Simulation summary

[PBEsol] Nb3In [P4/mmm, #123], (110) surface, 9.6 Å slab (remark: doubtful): electronic DOS in a window of about ±0.2 eV centered on the Fermi energy = 0.958 states/eV per atom
[r²SCAN] Sc3VRu4 [P4/mmm, #123], (110) surface, 6.6 Å slab: electronic DOS in a window of about ±0.2 eV centered on the Fermi energy = 0.885 states/eV per atom
[r²SCAN] La2Cu2Ga [P4/mbm, #127], (101) surface, 7.0 Å slab: electronic DOS in a window of about ±0.2 eV centered on the Fermi energy = 0.711 states/eV per atom
[SOGGA] MgZr4Rh5 [P4/mmm, #123]: electronic DOS in a window of about ±0.2 eV centered on the Fermi energy = 0.846 states/eV per atom
[v2-sregTM] Mg8PdAu2 [Immm], (001) surface, 6.2 Å film (remark: doubtful): electronic DOS in a window of about ±0.2 eV centered on the Fermi energy = 0.382 states/eV per atom
[PBEsol] Hf6CuAs2 [P-62m, #189]: electronic DOS in a window of about ±0.2 eV centered on the Fermi energy = 0.721 states/eV per atom, VRH shear modulus G = 77.17 GPa, polycrystalline Young's modulus (Hill) = 196.3 GPa, stiffness matrix element C11 = 244.4 GPa, stiffness matrix element C12 = 90.21 GPa, stiffness matrix element C13 = 107.1 GPa
[TASK] Ta2BSe2 [R-3m, #166]: electronic DOS in a window of about ±0.2 eV centered on the Fermi energy = 0.267 states/eV per atom
[MS0] Ru3Co [P63/mmc, #194], (0001) surface, 6.2 Å slab: electronic DOS in a window of about ±0.2 eV centered on the Fermi energy = 1.102 states/eV per atom
[HSE06] Mg3PtPd2 [P4/mmm, #123]: electronic DOS in a window of about ±0.2 eV centered on the Fermi energy = 0.183 states/eV per atom
[LDA] TiTa2Ge3Si3 [C2, #5], (001) surface, 13.3 Å slab: electronic DOS in a window of about ±0.2 eV centered on the Fermi energy = 0.614 states/eV per atom
[rev-vdW-DF2] MoPt2 [Immm, #71], (100) surface, 9.6 Å slab: electronic DOS in a window of about ±0.2 eV centered on the Fermi energy = 0.652 states/eV per atom
[r²SCAN] Sc2PdAu [P4/mmm, #123] (remark: doubtful): electronic DOS in a window of about ±0.2 eV centered on the Fermi energy = 0.614 states/eV per atom
[r²SCAN] Y2CuTe, film with its surfaces parallel to the (010) planes, thickness t ≈ 11 Å (ordered-cell indices), S substitution at the outermost Te sites: electronic DOS in a window of about ±0.2 eV centered on the Fermi energy = 0.670 states/eV per atom
[r²SCAN] TaPtS2Se2 [Cm, #8], 2D form, 3 layers thick: electronic DOS in a window of about ±0.2 eV centered on the Fermi energy = 0.582 states/eV per atom
[HSE06] Hf2CrSi2 [P4/mbm], (100) surface, 16.0 Å film: electronic DOS in a window of about ±0.2 eV centered on the Fermi energy = 0.367 states/eV per atom, spin polarisation near the Fermi level = -19.34 %, maximum local spin moment = 3.408 μ_B
[r²SCAN] Zr2IrP [P21/m, #11], (001) surface, 14.1 Å slab: electronic DOS in a window of about ±0.2 eV centered on the Fermi energy = 0.595 states/eV per atom